Calculated properties

LaFeGeN (P4/nmm) by DFT (r2SCAN) => number of electrons in occupied 5d states per La atom 1.6, DOS-weighted average of E − EF over occupied La 5d states -3.14 eV, number of electrons in occupied 4f states per La atom 0.2, DOS-weighted average of E − EF over occupied La 4f states -2.28 eV, number of electrons in occupied 3d states per Fe atom 6.8, DOS-weighted average of E − EF over occupied Fe 3d states -2.51 eV
matlockite-type lead fluoroiodide by r2SCAN+rVV10 => number of electrons in occupied 6s states per Pb atom 1.9, mean energy of the filled lead 6s states measured from the valence band edge -6.56 eV, number of electrons in occupied 6p states per Pb atom 1.1, mean energy of the filled lead 6p states measured from the valence band edge -3.68 eV, number of electrons in occupied 5p states per I atom 5.3, mean energy of the filled iodine 5p states measured from the valence band edge -1.28 eV
CrMnRuGe (F-43m) by DFT (r2SCAN) => number of electrons in occupied 4s states per Ge atom 1.4, DOS-weighted average of E − EF over occupied Ge 4s states -9.90 eV, number of electrons in occupied 4p states per Ge atom 3.1, DOS-weighted average of E − EF over occupied Ge 4p states -4.36 eV
Sn2Al2Au5 (P-1, No. 2) by DFT (r2SCAN) => number of electrons in occupied 5d states per Au atom 9.6, DOS-weighted average of E − EF over occupied Au 5d states -5.07 eV, number of electrons in occupied 3p states per Al atom 2.2, DOS-weighted average of E − EF over occupied Al 3p states -4.10 eV, number of electrons in occupied 5s states per Sn atom 1.7, DOS-weighted average of E − EF over occupied Sn 5s states -7.00 eV
PaScK2Te4 (P2/m, No. 10) by r2SCAN+rVV10 => number of electrons in occupied 3p states per K atom 6.0, DOS-weighted average of E − EF over occupied K 3p states -15.32 eV, number of electrons in occupied 3d states per Sc atom 1.7, DOS-weighted average of E − EF over occupied Sc 3d states -2.91 eV, number of electrons in occupied 6d states per Pa atom 2.6, number of electrons in occupied 5f states per Pa atom 1.9
CuNiCaGe2 (I-4m2, No. 119) by DFT (r2SCAN) => number of electrons in occupied 4p states per Ge atom 3.4, DOS-weighted average of E − EF over occupied Ge 4p states -3.21 eV
La3Ni13B2 (P6/mmm) by DFT (r2SCAN) => number of electrons in occupied 2p states per B atom 2.7, DOS-weighted average of E − EF over occupied B 2p states -4.32 eV
ZnPd5Ca6 (Immm, No. 71) by DFT (r2SCAN) => number of electrons in occupied 4d states per Pd atom 9.7, DOS-weighted average of E − EF over occupied Pd 4d states -2.78 eV, number of electrons in occupied 3d states per Zn atom 10, DOS-weighted average of E − EF over occupied Zn 3d states -7.52 eV